Simulation summary

According to r²SCAN+U, LaAg₂CuF₈ (No. 2) has an average Bader charge of Ag of 1.07 e, an average Bader charge of La of 2.39 e, an average Bader charge of Cu of 1.41 e and an average Bader charge of F of -0.74 e.
At the r²SCAN level, potassium dihydrogen phosphate (No. 14) shows an average Bader charge of K of 0.90 e, an average Bader charge of H of 0.67 e, an average Bader charge of P of 3.87 e and an average Bader charge of O of -1.53 e.
At the r²SCAN level, La₂Ni₈Sb (No. 38) shows an average Bader charge of La of 1.47 e, an average Bader charge of Ni of -0.33 e and an average Bader charge of Sb of -0.30 e.
At the r²SCAN level, Mg₂Ir₃PdSi₄ (No. 115) shows an average Bader charge of Mg of 1.65 e, an average Bader charge of Ir of -2.43 e, an average Bader charge of Pd of -0.76 e and an average Bader charge of Si of 1.19 e.
At the r²SCAN level, WPdB (No. 63) shows an average Bader charge of W of 1.10 e, an average Bader charge of Pd of -0.44 e and an average Bader charge of B of -0.66 e.
According to r²SCAN, Rb₅InPb₈ (No. 166) has an average Bader charge of Rb of 0.73 e, an average Bader charge of In of -0.05 e and an average Bader charge of Pb of -0.45 e.
According to r²SCAN, Sr₂Rh₃ZnSn₄ (No. 115) has an average Bader charge of Sr of 1.41 e, an average Bader charge of Rh of -1.03 e, an average Bader charge of Zn of -0.06 e and an average Bader charge of Sn of 0.08 e.
According to r²SCAN, Cs₂CuF₆ (No. 139) has an average Bader charge of Cs of 0.94 e, an average Bader charge of Cu of 1.81 e and an average Bader charge of F of -0.62 e.
According to r²SCAN, Na₅AgGe₂S₇ (No. 15) has an average Bader charge of Na of 0.87 e, an average Bader charge of Ag of 0.38 e, an average Bader charge of Ge of 1.42 e and an average Bader charge of S of -1.08 e.
At the r²SCAN level, Cu7Ag (C2/m) shows an average Bader charge of Cu of 0.03 e and an average Bader charge of Ag of -0.18 e.
According to r²SCAN, RbPHS₃ (No. 12) has an average Bader charge of Rb of 0.85 e, an average Bader charge of P of 1.40 e, an average Bader charge of H of 0.25 e and an average Bader charge of S of -0.83 e.
At the r²SCAN level, BaZn₂Al₆ (No. 123) shows an average Bader charge of Ba of 1.16 e, an average Bader charge of Zn of -0.72 e and an average Bader charge of Al of 0.05 e.
According to r²SCAN, Rb₆Ag₂O (No. 186) has an average Bader charge of Rb of 0.64 e, an average Bader charge of Ag of -1.14 e and an average Bader charge of O of -1.49 e.
According to r²SCAN, Ca₃Ag₅Al₆ (No. 59) has an average Bader charge of Ca of 1.38 e, an average Bader charge of Ag of -1.63 e and an average Bader charge of Al of 0.67 e.
At the r²SCAN level, rhombohedral GaMo₄Se₈ shows an average Bader charge of Ga of 1.05 e, an average Bader charge of Mo of 1.05 e and an average Bader charge of Se of -0.66 e.
According to r²SCAN+rVV10, C₁₃H₁₆O₄S₂ (No. 4) has an average Bader charge of C of -0.07 e, an average Bader charge of H of 0.08 e, an average Bader charge of O of -1.38 e and an average Bader charge of S of 2.62 e.